Computed values

Q: What does DFT-r2SCAN give for In2AuAgTe8 (P-1)?
A: The density is 7.065 g/cm³, the mean distance to the nearest neighbour is 2.807 Å, the lattice constant a is 6.783 Å, the lattice constant b is 7.317 Å, the lattice constant c is 8.659 Å and the mean distance from Au to its 6 nearest neighbours is 2.956 Å.

Q: What does DFT-r2SCAN give for RhNb5 (P2/m)?
A: The bulk modulus is 195 GPa.